Computed values

BaMg$_2$Sb$_2$(0001) grown on SiO$_2$(101) (P4$_1$2$_1$2) was studied in r2SCAN+rVV10, where its shortest nearest-neighbour distance across the interface equals 1.96 Å and its interface dipole equals -2.50 eV. Within r2SCAN+rVV10, LaOCl(001) grown on Si(100) is found to have a shortest nearest-neighbour distance across the interface of 2.35 Å and an interface dipole of -0.815 eV. Within r2SCAN+rVV10, Ni(111) grown on AgScO$_2$(0001) is found to have a shortest nearest-neighbour distance across the interface of 2.50 Å and an interface dipole of 1.07 eV. ScAl$_3$(110) grown on trigonal SiO$_2$(01-11) was studied in r2SCAN+rVV10, where its shortest nearest-neighbour distance across the interface equals 1.79 Å. Within r2SCAN+rVV10, Cu(100) grown on CaSO$_4$(010) is found to have a shortest nearest-neighbour distance across the interface of 2.24 Å and an interface dipole of 0.750 eV. Within r2SCAN+rVV10, LaSn$_3$(111) grown on rhombohedral InSe(0001) is found to have a shortest nearest-neighbour distance across the interface of 3.22 Å and an interface dipole of -0.540 eV. Within r2SCAN+rVV10, As(0001) grown on MgGeP$_2$(101), coincidence cell 2 is found to have a shortest nearest-neighbour distance across the interface of 2.31 Å and an interface dipole of 0.246 eV. Im-3m Cr(111) on R-3m Sb2Te3(0001) was studied in r2SCAN+rVV10, where its shortest nearest-neighbour distance across the interface equals 2.72 Å and its interface dipole equals -0.651 eV. Within r2SCAN+rVV10, Zr(10-10) grown on monoclinic HfO$_2$(10-1) is found to have a shortest nearest-neighbour distance across the interface of 2.14 Å and an interface dipole of 0.980 eV. CoB(110) grown on MgO(100) was studied in r2SCAN+rVV10, where its shortest nearest-neighbour distance across the interface equals 2.00 Å and its interface dipole equals 1.55 eV. In(101) grown on Se(10-10) was studied in r2SCAN+rVV10, where its shortest nearest-neighbour distance across the interface equals 2.62 Å and its interface dipole equals -1.08 eV. I41/amd WB(001) on Pm-3m SrZrO3(100) was studied in r2SCAN+rVV10, where its shortest nearest-neighbour distance across the interface equals 2.10 Å and its interface dipole equals 1.44 eV. Cmcm NbB(010) on C2/c BiVO4(11-1), fit 4 was studied in r2SCAN+rVV10, where its shortest nearest-neighbour distance across the interface equals 1.99 Å and its interface dipole equals 0.200 eV. Within r2SCAN+rVV10, Hf(10-11) grown on CdSnAs$_2$(110) is found to have a shortest nearest-neighbour distance across the interface of 2.55 Å and an interface dipole of -0.335 eV. Pt(110) grown on Gd$_2$O$_3$(110) was studied in r2SCAN+rVV10, where its shortest nearest-neighbour distance across the interface equals 2.03 Å and its interface dipole equals 3.01 eV. YbPd(111) grown on rhombohedral Al$_2$O$_3$(0001) was studied in r2SCAN+rVV10, where its shortest nearest-neighbour distance across the interface equals 2.40 Å and its interface dipole equals -0.477 eV. TaN(10-10) (P-6m2) grown on Co$_3$O$_4$(100) was studied in r2SCAN+rVV10, where its shortest nearest-neighbour distance across the interface equals 1.84 Å and its interface dipole equals 0.329 eV. Within r2SCAN+rVV10, hexagonal La(0001) grown on SiO$_2$(101) (P4$_1$2$_1$2) is found to have a shortest nearest-neighbour distance across the interface of 2.42 Å and an interface dipole of -2.46 eV. Li(110) grown on SrTa$_2$O$_6$(101) was studied in r2SCAN+rVV10, where its shortest nearest-neighbour distance across the interface equals 1.84 Å and its interface dipole equals 1.61 eV. Ag(110) grown on Ge$_2$As$_2$Te$_5$(0001) was studied in r2SCAN+rVV10, where its shortest nearest-neighbour distance across the interface equals 2.74 Å and its interface dipole equals -0.00293 eV. Au(111) grown on GaP(110), coincidence cell 3 was studied in r2SCAN+rVV10, where its shortest nearest-neighbour distance across the interface equals 2.38 Å and its interface dipole equals 0.392 eV. Within r2SCAN+rVV10, Zr$_5$Te$_6$(11-20) grown on Sb$_2$TeSe$_2$(0001) is found to have a shortest nearest-neighbour distance across the interface of 2.82 Å. Within r2SCAN+rVV10, Au(111) grown on Ba$_3$Nb$_2$O$_8$(0001) is found to have a shortest nearest-neighbour distance across the interface of 3.16 Å and an interface dipole of 1.71 eV. Within r2SCAN+rVV10, NbGa$_3$(101) grown on ScTaO$_4$(010) is found to have a shortest nearest-neighbour distance across the interface of 2.03 Å and an interface dipole of 1.10 eV.